Calculated properties

According to r2SCAN+U, RuNiNaO₄ (space group P2/c) has a mass per unit volume of 4.83 g/cm3 and an energy relative to the most stable decomposition products of 47 meV per atom. According to r2SCAN+rVV10, Nb₆TiC (space group I4/mmm) has a magnetic moment of 0.00 μ_B/atom. According to DFT (PBE), sulvanite-type TaCu₃S₄ has a ΔEf of -0.63 eV per atom. At the r2SCAN+U level, Fe₂PbO₄ (space group P6₃) shows a mass per unit volume of 5.31 g/cm3 and an energy relative to the most stable decomposition products of 77 meV per atom. According to rev-vdW-DF2, AuAgBr₂Cl₂ (space group C2/c) has a mass per unit volume of 5.68 g/cm3 and an energy relative to the most stable decomposition products of -2 meV per atom. According to r2SCAN+U, TcFeBa₂O₆ (space group P4/mmm) has a mass per unit volume of 6.69 g/cm3 and a total density of states (TDOS) at EF of 0.479 per eV per atom. At the HSEsol level, wolframite-type NbGaO₄ shows a ΔEf of -2.50 eV per atom. At the r2SCAN+rVV10 level, La₂CTe (space group R-3m) shows a magnetic moment of 0.00 μ_B/atom. At the DFT (PBE) level, Al₂La₃Ge₂ (space group Immm) shows a magnetic moment of 0.00 μ_B/atom. At the r2SCAN+D4 level, SCl₅PO (space group P2₁/m) shows a mass per unit volume of 2.04 g/cm3 and an energy relative to the most stable decomposition products of 46 meV per atom. According to G0W0 from r2SCAN, HgPbF₄ (space group I4₁/amd) (start: r²SCAN) has a minimum direct band gap Eg (G0W0 on r2SCAN) of 4.90 eV and a lowest direct bandgap relative to the fundamental bandgap (one-shot GW from r2SCAN) of 0.08 eV. At the r2SCAN+U level, U₂KO₆ (space group P4/nmm) shows a mass per unit volume of 6.69 g/cm3 and an energy relative to the most stable decomposition products of 32 meV per atom. At the DFT (r2SCAN) level, CoCaSrH₅ (space group Imm2) shows a theoretical band gap of 0.47 eV. At the DFT (r2SCAN) level, IrFe₂Ba₃O₉ (space group R3m) shows a cell volume per atom of 13.6 Å^3/atom. Measurements on CaSe (Fm-3m) find an electronic permittivity of 5.04 (rock-salt). According to DFT (r2SCAN), rock-salt CaSe (space group Fm-3m) has an ion-clamped dielectric constant (r²SCAN) of 5.11. According to DFT-LDA, V2Ni3Si (space group R-3m) (compare: mixture) has a DFT-LDA atomic volume of 11.08 Å^3/atom, a LDA-calculated formation enthalpy ΔHf at 0 K of -0.410 eV per atom and a largest atomic magnetic moment in the local density approximation of 0.15 μ_B. According to DFT (r2SCAN), Zr₂HgLiTe₄ (space group P-3m1) has a K0 of 23 GPa. According to DFT (PBE), NiSc₂B₆ (space group Pmma) has a mass per unit volume of 4.26 g/cm3, an energy relative to the most stable decomposition products of 17 meV per atom, an atomisation energy per atom of 6.25 eV per atom and a total density of states (TDOS) at EF of 0.39 per eV per atom. In the lab, AgI (phase not stated) shows a band gap of 2.8 eV (298 K). According to hybrid DFT (HSE06), AgI (space group P3m1) has a theoretical band gap of 2.25 eV. At the DFT (r2SCAN) level, CuBS₂ (space group P2₁/c) shows a magnetic moment of 0.00 μ_B/atom. According to hybrid DFT (HSE06), ordered Mg₀.₅Cd₀.₅Te (space group R3m) has a theoretical Eg^dir of 2.22 eV. According to DFT (r2SCAN), Fe₂OCl₄ (space group P2₁/m) has a magnetic moment of 0.00 μ_B/atom. According to DFT (PBEsol), La₃SbSe₃ (space group R3c) has a mass per unit volume of 6.83 g/cm3. According to PBEsol+DMFT at 600 K, paramagnetic, TiVO4 (space group Cmmm) (double counting: following, kelvin: 600) has a DMFT spectral gap in the paramagnetic state of 0.4 eV, a largest dynamically screened local magnetic moment along a single axis in the paramagnetic phase (DMFT) of 1.0 μ_B and a largest DMFT instantaneous local moment m_inst along the spin quantisation axis of 1.54 μ_B.